[PBE0-D3(BJ)//ωB97X-D3(BJ)] gas-phase dissociation HfPhCl3 → HfPhCl2 + Cl (remark: not checked against measurements): bond dissociation energy (BDE) at 0 K = 5.34 eV
[optB88-vdW//rev-vdW-DF2] CO(ads) → C(ads) + O(ads) on W(110) (remark: not checked against measurements): ΔE_rxn (species adsorbed separately) = -1.81 eV
[B3LYP-D4/C-PCM] reaction of H₃PO₄ with In(OH)F(H₂O)–OIn(OH)₂(H₂O) (model compound for In₂O₃) that cleaves the In–O linkage in aqueous solution, 3 further explicit waters, etchant at 1 mol/L, a path on which the metal first binds the new group (remark: this method missed its lab check; the metal has fewer neighbors than in many solids, so may react far more easily than its film; the metal may hold too few waters; ωB97M-V's barriers on metals are below measured ones; forms with a further bridge, which can be much lower, were left out): Gibbs free energy increase at 25 °C between the two points that define the ωB97M-V barrier = 38.6 kJ mol⁻¹
[HSE06] interstitial H near the Si(001)/Si₄O₅N₂ interface, 8.2 Å into the Si from interface 2, bonded to 2 Si at charge +1, bonded to 1 Si at charge -1 (remark: one site in one model): total spin magnetisation in charge state 0 = 1 μ_B, distance from the H atom to its nearest bonded neighbor, Si, in the 0 charge state = 1.635 Å, IAO partial charge on H (charge state 0) = -0.11 e, peak single-atom spin from Hirshfeld population analysis, on Si, in the 0 charge state = 0.19 μ_B
[r2SCAN+rVV10] Co(0001) with adsorbed F₂ and no other surface species or termination layer, coverage 1.19 per nm², reacted: split into 2 × F (on Co), 1 F-F bond opened: nonlocal correlation contribution to the adsorption energy (dispersion) = -0.17 eV
[HSE06] nitrogen incorporated in place of oxygen in an amorphous oxide of In, Ga and Zn in the atomic ratio 1:4:1, at an O site originally bonded to Ga at 1.82 Å, Ga at 1.83 Å, Zn at 2.02 Å, Fermi level at the conduction band minimum, against ½N2 and ½O2 (remark: a learned potential made the glass; not checked against measurements, and a related check on crystals missed; one site in one model; includes a lasting rearrangement of the glass): E_f (q = +1) = 5.61 eV
[RPBE//rev-vdW-DF2] reaction Rh(C2H4)2(acac)(g) + 3 NH3(g) → Rh(s) + 2 C2H4(g) + 3 HCN(g) + 2 CO(g) + 13/2 H2(g), acac: acetylacetonate (remark: this method missed its lab check, putting depositions too far uphill): ΔE_rxn (electronic) = 8.62 eV, thermodynamic driving force as ΔG of reaction at 200 °C, each gas at 1 bar = 0.56 eV, thermodynamic driving force as ΔG of reaction at 300 °C, each gas at 1 bar = -0.76 eV, thermodynamic driving force as ΔG of reaction at 400 °C, each gas at 1 bar = -2.09 eV
[LDA on rescaled PBEsol geometries] TiN (Fm-3m), (223) surface, unreconstructed, vicinal to N-ended (111), second lowest-energy edge termination in PBEsol at midway chemical potentials, whose least coordinated atom is Ti with 3 neighbours, with 1.3 fewer N atoms per period than the crystal and its terraces would have (remark: not checked against measurements): workfunction = 5.09 eV [experimental value: TiN (Fm-3m): work function = 3.74 eV (approximate value)]
[B3LYP-D4/C-PCM] the first intermediate in the aqueous cleavage of the Si-N bond of Si(NHSiH3)(OSiH3)(OH)-NHSiH3 (a cluster model of silicon oxynitride) by F⁻, 3 further explicit waters, etchant at 1 mol/L, associative path; at this point: adduct: Si-N bond distance (bond to the leaving group) = 1.740 Å, Si–F distance to the incoming group = 1.788 Å, bond angle between the newly attached and departing groups = 90 deg
[LC-ωPBE-D3(BJ)/SMD//B3LYP-D4] strained SiO₂ etching by HF₂⁻(aq) (ring cluster Si(OH)₂O(SiH₂O)₂, Si-O bond broken at Si(OH)₂-O), 3 further explicit waters, etchant at 1 mol/L, associative path (remark: this method missed its lab check): ΔG‡(25 °C, largest rise from reactants or any earlier minimum) = 48.9 kJ mol⁻¹, log10 of the reaction rate per bond in 1/s from the Eyring equation at 25 °C with 1 M etchant = 4.2
[transition-state theory on r2SCAN+rVV10] methylated amorphous SiO2 (a model of SiOCH), with 2.8 Si-CH3 and 1.4 OH per nm², carrying the product of O-H* + MoCl5 → O-MoCl4* + HCl, H2 adsorbed, 1.45 nm² cell, gas at 10 Pa (remark: not checked against measurements; one patch of a glass that a learned potential made; the reference surface relaxed to a lower form; the slab may have a lower form): base-10 logarithm of the equilibrium fractional coverage of the intact adsorbate at 250 °C, without reactions = -7.1
[r2SCAN (VASP)] SiC (P63mc), Ga on Si's site at the stacking fault (4,1) on (0001), 4H polytype, Zhdanov numbers counted towards the Si face, charge -1 (remark: not checked against measurements; uncertain by about 0.005 eV from the potential step across the fault): segregation energy (on the site nearest the fault plane, negative if bound, from the bulk's hexagonal site, from the side of the polar fault on which the guest's energy is lower) = 0.018 eV, segregation energy (on the lowest site near the fault, negative if bound, from the bulk's hexagonal site, from the side of the polar fault on which the guest's energy is lower) = -0.063 eV
[r2SCAN + defect scattering theory] cubic RhSi (#198), rhodium interstitial (Rhᵢ) (remark: not checked against measurements; only the initial slope, as a whole at.% may add far less; another form has nearly the same energy): residual resistivity per atomic percent in the dilute limit = 322 μΩ cm per at.%
[r2SCAN+rVV10] slab model of the orthorhombic Pbcn HfO₂ (001) surface (free-standing, 6 cation layers), indexed on a 4.9 × 5.7 × 5.2 Å cell, with 2 H2O taken up on each face per 28 Å² cell (remark: not checked against measurements; sensitive to the arrangement of H; the k-mesh can miss a band edge): ionization energy averaged over both surfaces = 7.07 eV, EA (average of both surfaces) = 1.79 eV, theoretical bandgap energy (counting any surface states) = 5.29 eV
[rev-vdW-DF2 on r2SCAN+rVV10 geometries] single He atom on pristine freestanding graphene (remark: r2SCAN+rVV10 missed its lab check on the few such cases measured): E(physisorbed system) − E(clean surface) − E(free adsorbate) = -0.024 eV
[RPBE ΔSCF on r2SCAN+rVV10 geometries] bare, unpassivated NiSi(010) (space group No. 62, Pnma setting, b shortest), C atom (bonded to H and 2 C, and to Si of the surface; one of 3 alike) of intact adsorbed aniline, coverage 0.89 per nm² (remark: not checked against measurements; the thin slab distorts; the surface is metastable, as it has a lower form): C 1s binding energy plus the adsorbate-free surface's work function, relative to the binding energy of C bonded to H and 2 C in aniline vapor with heavy neighbors 1.39 and 1.40 Å away = -0.45 eV
[HSE06 on r2SCAN geometries] amorphous InGaZnO₄ cooled from the melt at 3 K/ps, In atom (neighbours O at 2.11, 2.12, 2.15, 2.22, 2.24 and 2.42 Å; nearest metal Zn at 2.93 Å; 4.68 Å from the defect) at an O vacancy (charge +1; the missing O was bonded to 1 Ga and 3 Zn; nearest metals Ga at 1.9 Å, Zn at 2.1 Å, Zn at 2.8 Å, Zn at 3.1 Å and Ga at 3.3 Å) (remark: a learned potential made the glass; it may ionize in a larger cell; this form is never the stable one in HSE06): s-projected atomic spin population (PAW sphere) = 0.002 electrons, p-orbital spin population in the atom's PAW sphere = 0.001 electrons, d-projected spin population within the atomic PAW sphere = 0.000 electrons
[HSE06] rutile SnO2 (P42/mnm), vacancy of O, charge +1, spin 1/2, about C2v symmetry, nucleus: O with 3 Sn at 2.05 to 2.12 Å, 2.05 Å from the atom with the most spin: ¹⁷O hyperfine coupling (Axx + Ayy + Azz)/3 = -116 MHz, ¹⁷O dipolar hyperfine coupling T (A∥ = a_iso + 2T) = -10.8 MHz, ¹⁷O nuclear quadrupole coupling e²Qq/h = 7.81 MHz, η = 0.05, Voronoi spin population of the atom = 0.081 electrons, s-projected spin magnetization within the atom's PAW sphere = 0.013 electrons
[HSE06+D3(BJ)//r2SCAN+rVV10] Cu_n cluster (n = 2) adsorbed on a 1T-phase PtSe₂ monolayer, lowest form found, unreacted with the surface (remark: the same calculation in r2SCAN+rVV10 missed its lab check): binding energy per atom relative to isolated adatoms (positive = bound) = 0.15 eV, adatom detachment energy (one atom, final state an isolated adatom) = 0.29 eV, binding energy per atom relative to free atoms (positive = bound) = 1.90 eV
[PBEsol on rescaled r2SCAN geometries (VASP)] cubic C (#227), Ti substituting for C at an intrinsic stacking fault (ISF) on (111), charge 0 (remark: not checked against measurements): segregation energy at the site closest to the fault plane (negative = bound) = -0.635 eV
[r²SCAN] wurtzite AlN (P63mc), K migration by the interstitial mechanism, path: the lowest for long-range travel within one plane, charge +1 (remark: depends on the cell's size; not checked against measurements): activation energy for migration = 1.12 eV
[r²SCAN] Al at the Cu/TaN coincidence phase boundary, (111) plane of Cu against the N-terminated (0001) plane of WC-type TaN, substituting on the most compressed Cu site, one solute atom per 0.66 nm², matched at 4:3 surface cells, rotated by 30°, TaN strained by -0.6% and -0.6% (remark: not checked against measurements; an idealized interface, with no sites tried inside the TaN): segregation energy relative to a substitutional site in bulk Cu (negative = favorable segregation) = -0.31 eV
[PBEsol] cubic Fe (#229), decohesion at a (110) layer of germanium atoms substituting for iron, 4.55 Ge per nm² or 1 per 4 primitive cells of the plane, neutral cell, cut between atomic planes 1.97 Å apart: largest magnetic moment on any atom after rigid separation by 0.25 Å = 2.38 μ_B, largest magnetic moment on any atom after rigid separation by 0.45 Å = 2.45 μ_B, largest magnetic moment on any atom after rigid separation by 0.53 Å = 2.47 μ_B, largest magnetic moment on any atom after rigid separation by 0.65 Å = 2.50 μ_B, largest magnetic moment on any atom after rigid separation by 0.9 Å = 2.53 μ_B, largest magnetic moment on any atom after rigid separation by 1.4 Å = 2.55 μ_B
[r2SCAN+rVV10//rev-vdW-DF2] cyclic CCH(O)CHCHCH adsorbed on the Ru(101̄5) surface (remark: the same calculation in rev-vdW-DF2 missed its lab check): formation energy w.r.t. H₂O(g) + CH₄(g) + H₂(g) = 5.00 eV
[LAK on r2SCAN geometries] amorphous InZnO_x (In/Zn = 1/5), O atom (neighbours Zn at 1.97 Å (which has 4 O), Zn at 2.05 Å (4 O), Zn at 2.07 Å (4 O), In at 2.18 Å (3 O); 2.74 Å from the defect) at an O vacancy holding one H (charge 0; as H on metal; the missing O was bonded to 1 In and 2 Zn; nearest metals In at 1.7 Å, Zn at 2.2 Å, Zn at 2.5 Å, Zn at 2.6 Å and Zn at 3.1 Å) (remark: a learned potential made the glass; this form is never the stable one in HSE06): s-projected atomic spin population (PAW sphere) = 0.004 electrons, p-orbital spin population in the atom's PAW sphere = 0.072 electrons
[r²SCAN] rhombohedral perovskite LaAlO₃, oxygen vacancy adjacent to an oxygen vacancy (VO–VO), in its lowest form at each charge (remark: rough, as the host's stress is far from linear; a doubtful electronic state; not checked against measurements): V_rel (q = +2, EF = VBM) = -0.2 Å3, relaxation volume (charge state +2, electron reservoir at the CBM) = -2.1 Å3, dE_f/dε_∥ ((001) biaxial strain, tension positive, charge state +2, EF = E_VBM) = 34 meV/%, rate of change of the formation energy with uniaxial-stress tensile strain along [100], q = +2, Fermi energy at the valence band edge, lowest value over orientations = -24 meV/%, maximum strain derivative of the defect formation energy over orientations, uniaxial tension along [100], charge state +2, Fermi level at the VBM = 45 meV/%
[r²SCAN] wurtzite AlN doped with Sc (50% of all cation sites), with the dopants restricted to alternating c-planes, stress-free, Al24Sc24N48 cell, single domain: piezo coefficient d31 = -7.3 pm/V, piezo coefficient d15 = -4.0 pm/V
[r²SCAN] Σ13 (320)[001] symmetric tilt grain boundary in rutile TiO2 (remark: may depend on the cell's size): largest interstitial site radius, taken to the nearest atomic centre rather than the atom's surface = 2.35 Å
[PBEsol ΔSCF on r2SCAN+rVV10 geometries] gaseous isopropylamine (iPrNH2), C atom (bonded to H, N and 2 C), isolated molecule: C 1s binding energy (referenced to the vacuum level, calibrated to one measured line) = 291.56 eV, XPS chemical shift of C 1s vs. C bonded to 4 H in CH₄(g) = 0.72 eV
[r²SCAN] wurtzite GaN (#186), aluminum-on-gallium substitution adjacent to the fluorine interstitial (Al_{Ga}–Fᵢ), charge +1, Cs symmetry, local vibrational mode: the 2nd highest of 7 (remark: may lie within the host's longitudinal optical band): harmonic vibrational frequency = 778 cm^-1
[r2SCAN + transition-state theory] interstitial H in amorphous In-Ga oxide (In:Ga = 1:2), 180-atom sample no. 5 (remark: a learned potential made the glass; the activation energy is too high, to judge by measurements): defect diffusivity at 100 °C in charge state +1, as log10(D in cm²/s) = -17.5, defect diffusivity at 200 °C in charge state +1, as log10(D in cm²/s) = -13.9, defect diffusivity at 300 °C in charge state +1, as log10(D in cm²/s) = -11.6, defect diffusivity at 400 °C in charge state +1, as log10(D in cm²/s) = -10.1
[HSE06+rVV10 on r2SCAN+rVV10 geometries] single W atom on freestanding 1T-SnS₂ monolayer with two S vacancies at nearest sites on opposite faces (remark: the same calculation in r2SCAN+rVV10 missed its lab check): ETS (through-sheet penetration, free atom = 0) = -4.92 eV, relative energy of the pass-through transition state (zero: adatom on pristine sheet) = -0.34 eV